Computed values

Sn2PbSi5 (space group Cm) was studied in DFT-LDA (remark: doubtful: it includes the strain energy of another functional's geometry), where its energy of mixing from Sn3Si5 and Pb3Si5 in the Cm structure equals 3.953 meV/atom.

TiMg2O4 (space group C2/m, No. 12) (lattice parameters set to Mg2ZrO4 values) was studied in r2SCAN meta-GGA, where its mean distance to the nearest neighbour equals 2.001 Å and its mean distance from the Ti site to its 6 nearest neighbours equals 2.063 Å.

Within DFT (PBEsol), NbTiB4 (space group Pmma, No. 51) (SL with (m, n) = (2, 2)) is found to have an electron-phonon coupling constant λ of 0.351 and an electrons' mean free path at 300 K of 12.44 nm.

SnPd3 (space group R-3m, No. 166) was studied in revTPSS, where its calculated band gap equals 0.00 eV.